SrAcFeO4 in I4mm, No. 107, point defect V(Fe) (q = 0), 35-atom cell; BEEF-vdW; density of electronic states g(E) within roughly 0.4 eV on either side of the Fermi level: 0.336 states/eV per atom; DOS spin polarization near EF: -37.49 %; total spin moment per cell: 15.52 μ_B; max. atomic spin moment ms: 3.116 μ_B
YScN2 in P-3m1, neutral Y vacancy (site 1 of 2), 48-atom cell, from the pure elements; r²SCAN; formation energy: 9.3 eV
Ag2Cu3 in P4/mmm; PBEsol; lowest zone-centre optic mode frequency (negative when imaginary): 49.15 cm-1
FeMn6Pd in Pmm2; r²SCAN (remark: doubtful); atomic volume: 15 Å³ per atom
TiPd, slab model of the (100) surface, about 11 Å thick, with Ni for the outermost Pd; r²SCAN; WF: 4.0 eV
Ga2Al2P3As in P3m1, No. 156, point defect V(Al) (q = 0) (next to 4 P), 32-atom cell, from the pure elements; r2SCAN+D3(BJ) (remark: doubtful: it includes the strain energy of another functional's geometry); formation energy: 5.2 eV
PtAgF6 in R-3, No. 148, point defect V(Pt) (q = 0), 32-atom cell, from the pure elements; SCAN+rVV10 (remark: doubtful: it includes the strain energy of another functional's geometry); formation energy: 6.3 eV
SiC2N4 in Pn-3m, No. 224, point defect W(Si), 1 in 8; TASK; total spin moment per cell: 1.997 μ_B; max. atomic spin moment ms: 1.266 μ_B
ScCo2ZnGe2 in P-3m1, No. 164, point defect Al(Co), 1 in 12; SevenNet-l3i5 (machine-learned potential); substitution energy: 1.1 eV
LaCu2O4 in I41/a, Cd substituting for Cu, 1 in 8; PBEsol+DMFT (remark: doubtful: the cells may differ in a second way, such as a distortion that only some of them made, so their differences needn't come from the stated change); maximum dynamically screened moment of a d shell in the paramagnetic state: 0.705 μ_B; maximum equal-time d-shell moment: 0.910 μ_B
Hf2Zr2C3 in P-1, (001) surface, 11.2 Å film; MS-B86bl; calculated VBM–CBM gap: 0.0 eV
Zr15C11NO3 in Cm, No. 8; MS-PBEl; density of electronic states g(E) within roughly 0.4 eV on either side of the Fermi level: 0.291 states/eV per atom
Cu2CdGeS3Se in Cm, (010) surface, 7.8 Å film; HSE03; electron affinity (EA): 4.1 eV
V3N2(0001) surface in R-3c, No. 167, 7.1 Å film; LDA (remark: doubtful: it includes the strain energy of another functional's geometry); surface energy per unit area: 3.2 J m⁻²
SnSi5 in Cmc21, No. 36, point defect Li(i) (q = 0), 36-atom cell; r2SCAN+SOC; density of electronic states g(E) within roughly 0.4 eV on either side of the Fermi level: 0.165 states/eV per atom
Zr2PdNi2, slab model of the (100) surface, about 10 Å thick (on the ordered crystal's own axes), with Cu for the outermost Ni; PBEsol; average nearest-neighbour interatomic distance: 2.531 Å; thickness excluding van der Waals radii: 8.822 Å; distance from a substituted site to the nearest host atom in the film: 2.495 Å
Sb2AsS2 in C2/m, Pd substituting for S (3-fold site), 1 in 12; rev-vdW-DF2 (remark: doubtful: it includes the strain energy of another functional's geometry); substitution energy: 1.1 eV
Ir3PtAl4 in P4/mmm, No. 123, point defect V(Ir) (q = 0) (next to 8 Al, 5 Ir and 1 Pt), 32-atom cell; r²SCAN; density of electronic states g(E) within roughly 0.4 eV on either side of the Fermi level: 0.232 states/eV per atom
Na3AuO2 in P42/mnm, (100) surface, 14.5 Å film; MACE-MPA-0 (machine-learned potential); surface energy per unit area: 0.5 J m⁻²
Ti3NbGe8 in C222, Hf substituting for Ti (site 2 of 2), 1 in 6; r²SCAN; substitution energy: 0.0 eV
Sr2Au2PAs in P-6m2, No. 187, point defect P(As) (q = 0), 24-atom cell, from the pure elements; HSE06 (remark: doubtful: it includes the strain energy of another functional's geometry); formation energy: 0.0 eV
LiH2N, point defect Ni(Li) in a sheet, 12.5% Ni; v2-sregTM (remark: doubtful: the cells may differ in a second way, such as a distortion that only some of them made, so their differences needn't come from the stated change); VBM depth below vacuum: 3.1 eV
CaTaPd6 in P4/mmm, No. 123, point defect In(Pd) (next to 4 Ca and 8 Pd), 1 in 24; OFR2 (remark: doubtful: it includes the strain energy of another functional's geometry); substitution energy: -0.1 eV
AlBN2(1 0 0) surface in P-4m2, No. 115, 4.2 Å film; PBEsol; electron affinity (EA): 4.4 eV